First-principles data

Crystal & Space group & Case & experiment & Theory & Remark & Result \\
\hline
(1 0 $\bar{1}$)-oriented In1 P1 S2 Se2 surface & C2 & terminated by a half layer of Se over S, from the bulk band edges & - & r2SCAN+rVV10 & - & ionization energy 6.33 eV \\
Cu$_4$Ga$_3$AlSe$_8$ & P1, no. 1 & (001) slab, Se-terminated, with Ga, Se and Al beneath, from the bulk band edges & - & HSE06 & - & ionization energy 5.74 eV \\
L12 VPd$_3$ & - & (111) slab, VPd$_3$-terminated, with VPd$_3$ beneath & - & r²SCAN & - & surface formation energy 1.58 J/m² \\
Ba$_5$Ta$_4$O$_{15}$ & P$\bar{3}$m1, no. 164 & Mo$_\text{Ta}$ defect, 2c (0, 0, 0.31) & - & r2SCAN with HSE06 band edges & - & luminescence band width at 300 K for capture of a hole by the defect with charge 0 0.68 eV \\
YMgGa & P$\bar{6}$2m, no. 189 & (10$\bar{1}$0) slab, Ga-terminated, with Y beneath & - & r²SCAN & - & WF 3.86 eV \\
tungsten trioxide & Pbcm, no. 57 & (010) slab, terminated by half a plane of O, with half a plane of O and W beneath, from the bulk band edges & WO3 (P21/c): electron affinity 6.4 eV & r²SCAN & - & E$_{vac}$ − E$_{CBM}$ 6.06 eV \\
Li$_2$In$_2$SiSe$_6$ & Cc, no. 9 & Li$_\text{In}$ defect, Wyck. 4a, frac. coords. 0.34 0.07 0.01, most defect-favoring growth limit & - & r2SCAN+rVV10 with HSE06 band edges & further charges may be stable & formation energy for E$_F$ in the middle of the band gap 1.19 eV \\
BiTiTaO$_6$ & P$\bar{3}$1c, no. 163 & (10$\bar{1}$0) slab, terminated by half a plane of Bi$_2$O$_4$, with TiTa beneath & - & r²SCAN & - & isotropic surface stress f (tensile positive) -0.4 N/m \\
Cu$_2$GaAlTe$_4$ & I$\bar{4}$2m, no. 121 & (001) slab, terminated by half a plane of Cu, with 2 Te beneath & - & r2SCAN+rVV10 & - & outward relaxation of surface Cu atoms relative to the slab center -1.25 angstrom \\
zinc oxide & - & Ag$_\text{Zn}$-F$_\text{O}$ pair & - & r²SCAN & - & E$_{rel}$ (lowest found at r = 3.23 Å, q = 0, zero at the nearest pair) 0.54 eV; E$_{rel}$ (lowest found at r = 3.79 Å, q = 0, zero at the nearest pair) 0.54 eV; E$_{rel}$ (lowest found at r = 4.57 Å, q = 0, zero at the nearest pair) 0.49 eV \\
KPt$_2$S$_3$ & R$\bar{3}$m, no. 166 & Se$_\text{S}$ defect, in the growth limit that most favours this defect & - & r2SCAN with HSE06 band edges & - & formation energy for E$_F$ in the middle of the band gap 0.06 eV \\
orthorhombic platinum silicide & - & Fe in dilute solid solution & - & r²SCAN & it replaces Pt; with a chemical potential of -1.38 eV for the replaced atom & impurity solution energy relative to its pure element -0.71 eV \\